Calculated properties

crystal  symmetry  theory  remark  result
ordered Ba0.5Sr0.5Nb2O6  P2/m, #10  GGA-PBEsol  -  formation energy from the elements -2.9 eV per atom
AlBNAs  P3m1, #156  r2SCAN+rVV10  doubtful: two programs disagree under rev-vdW-DF2  unit-cell parameter c 9.346 Å